Relaxed structures from a DFT study of a free-standing 1.91 nm thick (110) film of ZrSi2 (Cmcm); 32 atomic layers, both faces Si-terminated and cut 0.37 Å above the next Si layer

They can include metastable forms, forms that only their symmetry keeps from distorting, and reference structures, such as a clean host or a free molecule. Many lattices were held, and may come from another functional.

A film (22 Si and 10 Zr atoms), relaxed in PBEsol:
32
Lattice="3.664 0 0 0 7.6568 0 0 0 33.3" pbc="T T F"
Si 0.916 4.17 7.554
Si 2.748 2.759 7.851
Si 0.916 0.108 8.799
Zr 2.748 5.619 9.147
Zr 0.916 2.605 9.976
Si 2.748 0.491 10.409
Si 0.916 5.402 11.091
Si 2.748 3.871 11.483
Si 0.916 0.943 12.237
Zr 2.748 6.516 12.752
Zr 0.916 3.486 13.465
Si 2.748 1.392 13.981
Si 0.916 6.197 14.696
Si 2.748 4.676 15.061
Si 0.916 1.834 15.761
Zr 2.748 7.403 16.28
Zr 0.916 4.356 17.02
Si 2.748 2.269 17.539
Si 0.916 7.083 18.239
Si 2.748 5.562 18.604
Si 0.916 2.71 19.319
Zr 2.748 0.617 19.835
Zr 0.916 5.243 20.548
Si 2.748 3.159 21.063
Si 0.916 0.231 21.817
Si 2.748 6.357 22.209
Si 0.916 3.611 22.891
Zr 2.748 1.497 23.324
Zr 0.916 6.14 24.153
Si 2.748 3.994 24.501
Si 0.916 1.343 25.449
Si 2.748 7.589 25.746

A film (22 Si and 10 Zr atoms), relaxed in r2SCAN:
32
Lattice="3.664 0 0 0 7.6568 0 0 0 33.3" pbc="T T F"
Si 0.916 4.193 7.424
Si 2.748 2.837 7.738
Si 0.916 0.102 8.749
Zr 2.748 5.626 9.078
Zr 0.916 2.592 9.887
Si 2.748 0.476 10.345
Si 0.916 5.358 11.045
Si 2.748 3.866 11.424
Si 0.916 0.948 12.199
Zr 2.748 6.517 12.71
Zr 0.916 3.475 13.433
Si 2.748 1.383 13.955
Si 0.916 6.178 14.676
Si 2.748 4.693 15.04
Si 0.916 1.838 15.755
Zr 2.748 7.408 16.276
Zr 0.916 4.351 17.024
Si 2.748 2.265 17.545
Si 0.916 7.066 18.26
Si 2.748 5.581 18.624
Si 0.916 2.719 19.345
Zr 2.748 0.627 19.867
Zr 0.916 5.242 20.59
Si 2.748 3.154 21.101
Si 0.916 0.236 21.876
Si 2.748 6.401 22.255
Si 0.916 3.627 22.955
Zr 2.748 1.51 23.413
Zr 0.916 6.133 24.222
Si 2.748 4 24.551
Si 0.916 1.265 25.562
Si 2.748 7.566 25.876
